Calculated properties

Task: estimate the r²SCAN+rVV10 on rescaled rev-vdW-DF2 geometries result for P in-diffusion at the Si/Ti-terminated C54-TiSi2(131) surface (cell axes ordered a < b < c, 1.4 P/nm², surface → subsurface (0–2.15 Å), most stable sites) (remark: not checked against measurements; the saddle leads to a state with a displaced host atom).
Answer: overall barrier (without zero-point energy) 4.26 eV

Task: estimate the RPBE on rescaled rev-vdW-DF2 geometries result for out-diffusion of oxygen at the stepped (211) surface of iridium (weakest-bound of 4 O adatoms per supercell (5.5 atoms/nm²), from its preferred site 2.15 to 4.3 Å below the surface to its preferred subsurface site in the top 2.15 Å, others still adsorbed) (remark: not checked against measurements).
Answer: overall barrier (without zero-point energy) 1.98 eV

Q: What does RPBE//r²SCAN+rVV10 give for the etch step *OH + *OH → *O + H2O(g) (H2O forming from OH and a neighbouring OH; once the site has reacted with 2 HCl) on clean (111) face of In2O3 in the bixbyite structure (computational cell spanning 1.78 nm² in the surface plane) (remark: not checked against measurements; a better way to the gas may need less; the initial surface may have a lower form)?
A: The overall barrier (largest rise from any state to a later one, desorption included) is 1.91 eV.

Q: What does r²SCAN+rVV10 on rescaled rev-vdW-DF2 geometries give for outward migration of B at the γ-TiAl(110) surface with Al termination (indices of the four-atom cell, 1.5 B atoms/nm², from its most stable site up to 2.15 Å deep to that on the surface) (remark: not checked against measurements; the slab may have a lower magnetic state)?
A: The overall barrier (without zero-point energy) is 1.89 eV.

Task: estimate the RPBE//r²SCAN+rVV10 result for the etch step *NiBr + *Br → NiBr2(g) (the Ni is an adatom, and takes Br from the terrace) on NiAl(110) with 4.3 Br per nm² on its terrace (0.92 nm² cell) (remark: not checked against measurements; the open-shell product is less sure).
Answer: overall barrier (largest rise from any state to a later one, desorption included) 1.67 eV

Q: What does HSE06-D3(BJ)//r²SCAN+rVV10 give for the ligand transfer F* + Al(C2H5)3 → C2H5* + AlF(C2H5)2, which hands C2H5 to a top Si atom (originally bonded to 3 O and 1 F) on amorphous SiO2 film surface carrying 4.1 fluorine atoms per nm² (simulation cell with a 1.45 nm² cross-section parallel to the surface) (remark: r2SCAN+rVV10 missed its lab check on barriers; a higher saddle may lie on the way; a more strongly bound state lies off this path; one patch of a glass that a learned potential made; the surface is metastable, as it has a lower form)?
A: The overall barrier (largest rise from any state to a later one, desorption included) is 0.96 eV.

Q: What does r²SCAN+rVV10 on rescaled rev-vdW-DF2 geometries give for inward migration of atomic nitrogen at the (0001) surface of titanium (N areal density 1.9 nm⁻², from the energetically preferred site in the top 2.15 Å to that 2.15–4.3 Å below the surface) (remark: the same calculation in rev-vdW-DF2 missed its lab check; magnetic, but relaxed without spin)?
A: The overall barrier (without zero-point energy) is 1.82 eV.

Task: estimate the BEEF-vdW on rescaled rev-vdW-DF2 geometries result for H migration toward the Si-terminated (011) face of PtSi from below (lattice axes b < a < c, H coverage 10.1 nm⁻² (8 atoms per cell), most weakly bound adatom moved from its most stable site up to 2.37 Å deep to its most stable surface site, other adatoms remaining on the surface) (remark: not checked against measurements).
Answer: overall barrier (without zero-point energy) 0.31 eV

Q: What does RPBE on rescaled rev-vdW-DF2 geometries give for outward diffusion of H at the Al-terminated Al3Ti(110) surface (the most weakly bound atom of an adsorbed layer of 10.0 H atoms/nm² (7 per cell), with the others left on the surface, from its most stable site 2.15 to 5 Å deep to that up to 2.15 Å deep) (remark: not checked against measurements)?
A: The overall barrier (without zero-point energy) is 0.92 eV.

Task: estimate the r²SCAN+rVV10 result for the ligand transfer F* + AlCl(CH3)2 → Cl* + AlF(CH3)2, which hands Cl to a top Ga atom (originally bonded to 3 F and 2 O) on fluorinated β-Ga2O3(010) with 11.6×10¹⁴ F/cm² (simulation cell with a 1.37 nm² cross-section parallel to the surface) (remark: this method missed its lab check on barriers; a higher saddle may lie on the way; a lower path may exist; a more strongly bound state lies off this path; the ligand ends on another atom; the surface is metastable, as it has a lower form).
Answer: overall barrier (largest rise from any state to a later one, desorption included) 1.87 eV

Task: estimate the r²SCAN+rVV10 result for the ligand transfer F* + SiCl3(CH3) → Cl* + SiFCl2(CH3), which hands Cl to a top Zn atom (originally bonded to 5 F) on (110) ZnF2 surface (simulation cell with a 1.65 nm² cross-section parallel to the surface) (remark: this method missed its lab check on barriers; a more strongly bound state lies off this path).
Answer: overall barrier (largest rise from any state to a later one, desorption included) 0.80 eV

Q: What does rev-vdW-DF2//r²SCAN+rVV10 give for the ligand transfer F* + Zn(C2H5)2 → C2H5* + ZnF(C2H5), which hands C2H5 to a top Al atom (originally bonded to 4 F and 2 O) on AlOF in amorphous form (simulation cell with a 1.39 nm² cross-section parallel to the surface) (remark: r2SCAN+rVV10 missed its lab check on barriers; a more strongly bound state lies off this path; one site of one small amorphous model; the ligand ends on another atom; the starting site has a lower form)?
A: The overall barrier (largest rise from any state to a later one, desorption included) is 1.61 eV.

Q: What does r²SCAN+rVV10 on rescaled rev-vdW-DF2 geometries give for N penetration into NiSi(010) (Ni/Si termination) (cell convention b < a < c, the least tightly bound atom in a 5.2 N/nm² overlayer (3 per cell), the others kept adsorbed, most stable site on the surface → most stable site with depth d ≤ 2.15 Å) (remark: not checked against measurements)?
A: The overall barrier (without zero-point energy) is 2.66 eV.

Task: estimate the r²SCAN+rVV10 result for the etch step *NiCl + *Cl → NiCl2(g) (the Ni is an adatom, and takes Cl from the terrace) on (111) surface of nickel carrying 1.2 Cl per nm² on the terrace (simulation cell with a 0.83 nm² cross-section parallel to the surface) (remark: not checked against measurements; a higher saddle may lie on the way; the open-shell product is less sure).
Answer: overall barrier (largest rise from any state to a later one, desorption included) 3.20 eV

Q: What does ωB97M-V//r²SCAN+rVV10 give for the reaction O-H* + Mn(iPr-amd)2 → O-Mn(iPr-amd)* + HiPr-amd (first ligand exchange; iPr-amd = N,N'-diisopropylacetamidinato) on hydroxylated monoclinic HfO2(-111), with 2.3 terminal OH and 2.3 bridging OH per nm² (1.31 nm² cell) (remark: r2SCAN+rVV10 missed its lab check on barriers; a barrierless path may exist)?
A: The overall barrier (largest rise from any state to a later one, desorption included) is 1.25 eV.

Task: estimate the RPBE//r²SCAN+rVV10 result for the reaction O-H* + O-Sn(NMe2)3* → (O)2Sn(NMe2)2* + HNMe2 (later ligand exchange; following O-H* + Sn(NMe2)4 → O-Sn(NMe2)3* + HNMe2; the grafted Sn is bonded to two O of the surface) on amorphous InGaZnO4 with an areal OH density of 6.9 groups/nm² (cell cross-section 1.16 nm² parallel to the surface) (remark: r2SCAN+rVV10 missed its lab check on barriers; one patch of a glass that a learned potential made; other bonds change too; the path ends above the lowest product, and the step's own rise may be far lower).
Answer: overall barrier (largest rise from any state to a later one, desorption included) 1.06 eV

Task: estimate the rev-vdW-DF2//r²SCAN+rVV10 result for the etch step *RuF4 + *F → RuF5(g) (the Ru is an adatom, and takes F from the terrace) on (110) surface of RuAl with 9.0 terrace F per nm² (simulation cell with a 1.00 nm² cross-section parallel to the surface) (remark: not checked against measurements; includes a rearrangement of the surface; its electronic state is in doubt; other bonds change too; r2SCAN+rVV10's magnetism here may be an artefact; the open-shell product is less sure).
Answer: overall barrier (largest rise from any state to a later one, desorption included) 6.15 eV

Task: estimate the RPBE//r²SCAN+rVV10 result for the ligand transfer F* + SiCl2(CH3)2 → Cl* + SiFCl(CH3)2, which hands Cl to a top In atom (originally bonded to 6 F) on InF3(01-12) (1.17 nm² cell) (remark: r2SCAN+rVV10 missed its lab check on barriers; a more strongly bound state lies off this path).
Answer: overall barrier (largest rise from any state to a later one, desorption included) 0.62 eV

Task: estimate the r²SCAN+rVV10 on rescaled rev-vdW-DF2 geometries result for inward diffusive transport of fluorine at the aluminum termination of θ-CuAl2(001) (F areal density 1.4 nm⁻², from the energetically preferred site in the top 2.15 Å to that 2.15–5 Å below the surface) (remark: not checked against measurements).
Answer: overall barrier (without zero-point energy) 0.53 eV

Task: estimate the BEEF-vdW on rescaled rev-vdW-DF2 geometries result for inward diffusion of B at the TiN(100) surface (1.4 B atoms/nm², from its most stable site on the surface to that up to 2.15 Å deep) (remark: not checked against measurements; magnetic, but relaxed without spin; the highest saddle may be that of a move along the surface; the saddle leads to a state with a displaced host atom).
Answer: overall barrier (without zero-point energy) 2.42 eV

Q: What does ωB97M-V//r²SCAN+rVV10 give for the ligand transfer F* + Hhfac → hfac* + HF, which hands hfac to a top Li atom (originally bonded to 5 F) on (100) LiF surface (simulation cell with a 1.18 nm² cross-section parallel to the surface) (remark: r2SCAN+rVV10 missed its lab check on barriers; a higher saddle may lie on the way; a lower path may exist; no saddle was found; the barrier may be largely the molecule's release from another site; the product has a lower form)?
A: The overall barrier (largest rise from any state to a later one, desorption included) is 1.86 eV.

Q: What does RPBE//r²SCAN+rVV10 give for the ligand transfer F* + AlCl(CH3)2 → Cl* + AlF(CH3)2, which hands Cl to a top Zr atom (originally bonded to 5 F and 3 O; already with 2 Cl in place of as many F) on fluorinated monoclinic ZrO2(-111), with 18.0 F per nm² (1.33 nm² cell) (remark: r2SCAN+rVV10 missed its lab check on barriers; a more strongly bound state lies off this path; the ligand ends on another atom; the starting surface has a lower form; the surface is metastable, as it has a lower form)?
A: The overall barrier (largest rise from any state to a later one, desorption included) is 0.93 eV.

Task: estimate the HSE06-D3(BJ)//r²SCAN+rVV10 with a ωB97M-V cluster correction result for the reaction O-H* + Zr(NMe2)4 → O-Zr(NMe2)3* + HNMe2 (first ligand exchange) on Si(100)-2×1 saturated with coadsorbed OH and H (one pair per dimer, all OH on one side of the row) (calculated in a cell of 1.18 square nanometers) (remark: r2SCAN+rVV10 missed its lab check on barriers; no saddle was found; other bonds change too; the barrier from the intact adsorbed state is unknown).
Answer: overall barrier (largest rise from any state to a later one, desorption included) 1.24 eV

Task: estimate the r²SCAN+rVV10 on rescaled rev-vdW-DF2 geometries result for N penetration into Ti5Si3(0001) (Si/Ti termination) (weakest-bound of 2 N adatoms per supercell (4.2 atoms/nm²), from its preferred subsurface site in the top 2.15 Å to its preferred site 2.15 to 4.3 Å below the surface, others still adsorbed) (remark: not checked against measurements; the slab may have a lower magnetic state).
Answer: overall barrier (without zero-point energy) 2.82 eV

Task: estimate the r²SCAN+rVV10 result for the etch step *NH2 + *NH → *N + NH3(g) (NH3 forming from NH2 and a neighbouring NH; once the site has reacted with 3 HBr) on AlN(10-10) (clean surface) (computational cell spanning 0.93 nm² in the surface plane) (remark: not checked against measurements; a better way to the gas may need less; the initial surface may have a lower form).
Answer: overall barrier (largest rise from any state to a later one, desorption included) 4.42 eV

Task: estimate the HSE06-D3(BJ)//r²SCAN+rVV10 result for the etch step (*N)2(*NH)SiH + HF(g) + H2O(g) → (*N)(*NH)SiHF + *NH + H2O(g) (HF breaking the Si-N back bond (to *N), with H2O as the proton's relay) on β-Si3N4(0001) with 6.0 NH and 6.0 Si-H per nm² (computational cell spanning 1.50 nm² in the surface plane) (remark: r2SCAN+rVV10 missed its lab check on barriers; a better way to the gas may need less).
Answer: overall barrier (largest rise from any state to a later one, desorption included) 1.03 eV

Q: What does RPBE//r²SCAN+rVV10 give for the ligand transfer F* + CCl4 → Cl* + CFCl3, which hands Cl to a top Hf atom (originally bonded to 6 F) on (100) HfF4 surface (simulation cell with a 1.52 nm² cross-section parallel to the surface) (remark: r2SCAN+rVV10 missed its lab check on barriers; a more strongly bound state lies off this path)?
A: The overall barrier (largest rise from any state to a later one, desorption included) is 1.28 eV.

Q: What does HSE06-D3(BJ)//r²SCAN+rVV10 with a ωB97M-V cluster correction give for the etch step (*Ge)GeBr3 + H(g) → *Ge• + GeHBr3(g) (H• breaking the last Ge-Ge back bond) on Ge(111) terminated with one H per outermost Ge atom (simulation cell with a 1.25 nm² cross-section parallel to the surface) (remark: r2SCAN+rVV10 missed its lab check on barriers; no saddle was found; semilocal DFT tends to lower or remove radicals' barriers)?
A: The overall barrier (largest rise from any state to a later one, desorption included) is 0.55 eV.

Q: What does r²SCAN+rVV10 give for the ligand transfer F* + TiCl4 → Cl* + TiFCl3, which hands Cl to a top Al atom (originally bonded to 3 O and 3 F; already with 1 Cl in place of as many F) on fluorinated α-Al2O3(0001) with 15.3×10¹⁴ F/cm² (simulation cell with a 1.37 nm² cross-section parallel to the surface) (remark: this method missed its lab check on barriers; a higher saddle may lie on the way; a surface atom is also pulled from its site; the product has a lower form)?
A: The overall barrier (largest rise from any state to a later one, desorption included) is 2.69 eV.

Q: What does r²SCAN+rVV10 give for the ligand transfer F* + Ga(NMe2)3 → NMe2* + GaF(NMe2)2, which hands NMe2 to the added Al atom (originally bonded to 5 F) on (01-12) face of α-AlF3 after addition of one AlF3 formula unit (simulation cell with a 1.92 nm² cross-section parallel to the surface) (remark: this method missed its lab check on barriers; a higher saddle may lie on the way; the product has a lower form; the saddle may be that of another motion)?
A: The overall barrier (largest rise from any state to a later one, desorption included) is 3.07 eV.

Q: What does r²SCAN+rVV10 on rescaled rev-vdW-DF2 geometries give for bulkward diffusion of O at tetragonal-phase MoSi2(110) (Mo/Si termination) (θ_O = 5.6 nm⁻² (3 atoms/cell), least-bound adatom, IS: lowest on-surface minimum, FS: lowest subsurface minimum at depth ≤ 2.15 Å, rest of the adlayer still adsorbed) (remark: not checked against measurements; the saddle leads to a state with another adatom moved)?
A: The overall barrier (without zero-point energy) is 2.12 eV.

Task: estimate the rev-vdW-DF2 result for outward diffusion of O at the Ru(10-11) surface (the most weakly bound atom of an adsorbed layer of 10.6 O atoms/nm² (7 per cell), with the others left on the surface, from its most stable site 2.15 to 4.3 Å deep to that up to 2.15 Å deep) (remark: not checked against measurements).
Answer: overall barrier (without zero-point energy) 1.45 eV, zero-point correction to the barrier -0.03 eV and rate prefactor (300 °C) 8.7e+12 s⁻¹